DFT results

Compound	Case	Functional	Remark	O K-edge onset energy (σ = 0.25 Mb) [eV]	O K-edge absorption centroid position in the 528–548 eV window [eV]	O K-edge XANES peak energy (peak 1 of 3) [eV]	O K-edge NEXAFS peak energy (2nd peak out of 3) [eV]	Energy of the 3rd of 3 peaks in the O K-edge XAS spectrum [eV]
non-crystalline InGaZnO<sub>4</sub> formed by cooling at 3 kelvin per picosecond	O atom (neighbours Ga at 1.86 Å (which has 4 O), Ga at 1.91 Å (5 O), Zn at 2.00 Å (4 O)), defect-free, melt-quenched sample 3, broadened by 1 eV, energy scale aligned to the experimental peak of ZnO	r2SCAN with a full core hole	such values missed their lab check; a learned potential made the glass	532.48	538.66	534.9	538.7	540.5